Simulation summary

V6CrFe (Cmmm) / r²SCAN / plasma frequency: 4.68 eV / rms Fermi velocity: 3.75 ×10⁵ m/s / resistivity times mean free path: 9.21 ×10⁻¹⁶ Ω m² / lowest plasma frequency: 3.86 eV / highest plasma frequency: 5.33 eV / resistivity times mean free path along best axis: 7.27 ×10⁻¹⁶ Ω m²
Tl2Mn2NpSe4 (thallium manganese neptunium selenide) (C2/m, no. 12) / HSE06 / calculated band gap: 0.00 eV
intermetallic Y3Pd12Al (P4/mmm, no. 123) / r²SCAN / plasma frequency: 3.45 eV / rms Fermi velocity: 3.56 ×10⁵ m/s / resistivity times mean free path: 17.4 ×10⁻¹⁶ Ω m² / lowest plasma frequency: 2.83 eV / highest plasma frequency: 3.72 eV / resistivity times mean free path along best axis: 15.3 ×10⁻¹⁶ Ω m²
Lu2Hf2O7 (lutetium hafnium oxide) (C2/m, no. 12) / r²SCAN / calculated band gap: 4.60 eV
NaCaGdF6 (P3) / r2SCAN shifted to the HSE06 gap / refractive index at long wavelengths: 1.48 / electronic permittivity: 2.19 / refractive index at 589 nm: 1.48 / birefringence at long wavelengths: 0.008 / birefringence at 589 nm: 0.008 / Abbe number: 130
Y2NiCoO6 (yttrium nickel cobalt oxide) (R-3, no. 148) / r²SCAN / mean spins with what they induce (Ni): 1.73 μB / mean spins with what they induce (Co): 1.26 μB
KAgRe2O8 (potassium silver rhenium oxide) (C2/m, no. 12) / r²SCAN / mean electron mass: 3.50 electron masses
La3Ir2Ge7 (Cmmm) / r²SCAN / mean interband ε2 from 800 to 2500 nm: 31
intermetallic Ca3Ni8Ga (R3m, no. 160) / r²SCAN / field gradient Vzz (Ga): -0.66 ×10²¹ V/m² / field gradient's asymmetry (Ga): 0.00 / quadrupole coupling size (Ga): 2.72 MHz / highest NQR line (Ga): 1.36 MHz
V5Se8 (vanadium selenide) (C2/m, no. 12) / r²SCAN / net moment: 0.69 μB per atom
Ho3Pt2Ga9 (Immm) / r²SCAN / energy of formation: -0.76 eV per atom
CaAg3O4 (calcium silver oxide) (Pm-3n, no. 223) / r²SCAN / permittivity at 633 nm (ε1): 3.1 / permittivity at 633 nm (ε2): 0.94